First-principles data

formula; space group; system; functional; remark; result
LaYRu4Sb4; C2/m; -; PBE; -; near-Fermi-level density of states (DOS, window half-width ≈ 0.2 eV) 0.477 states/eV per atom
NbWS2Se2; P-6m2; -; GFN1-xTB (tight binding); -; "near-Fermi-level density of states (DOS, window half-width ≈ 0.2 eV) 0.822 states/eV per atom; stiffness matrix element C11 69.28 GPa; stiffness matrix element C12 69.13 GPa; stiffness matrix element C13 21.62 GPa; stiffness matrix element C33 87.93 GPa; stiffness matrix element C44 7.81 GPa"
Ta₆C₂N; P312; -1.5% biaxial strain in the (0001) plane; r²SCAN; -; near-Fermi-level density of states (DOS, window half-width ≈ 0.2 eV) 0.278 states/eV per atom
VWZrC₃; P3m1; -; r²SCAN; -; near-Fermi-level density of states (DOS, window half-width ≈ 0.2 eV) 0.445 states/eV per atom
ZrHf₂Se₄Te₂; C2/m; +3.6% biaxial strain in the (100) plane; PBE+D3(BJ); doubtful; near-Fermi-level density of states (DOS, window half-width ≈ 0.2 eV) 0.111 states/eV per atom
Pb₅Sb; R32; -; SCAN; -; near-Fermi-level density of states (DOS, window half-width ≈ 0.2 eV) 0.460 states/eV per atom
Pd2Si; P-62m; at 2.5 GPa; PBEsol; -; near-Fermi-level density of states (DOS, window half-width ≈ 0.2 eV) 0.221 states/eV per atom
InLa₃B; Pm3̄m; -; WC; -; near-Fermi-level density of states (DOS, window half-width ≈ 0.2 eV) 1.021 states/eV per atom